Computed values

Task: estimate the r²SCAN result for Mg₂CaSr₂ [P2₁/m, No. 11].
Answer: calcium electric field gradient (V_zz) 1.65 ×10²¹ V/m², EFG asymmetry parameter η at the Ca site 0.32, abs(C_Q) for Ca 1.63 MHz and highest-frequency Ca NQR line 0.346 MHz

Task: estimate the r²SCAN result for ZnPt₂Ti₂ [P4/mbm, No. 127].
Answer: titanium electric field gradient (V_zz) -3.98 ×10²¹ V/m², EFG asymmetry parameter η at the Ti site 0.97, abs(C_Q) for Ti 23.8 MHz, highest-frequency Ti NQR line 4.58 MHz, zinc electric field gradient (V_zz) 4.32 ×10²¹ V/m² and EFG asymmetry parameter η at the Zn site 0.00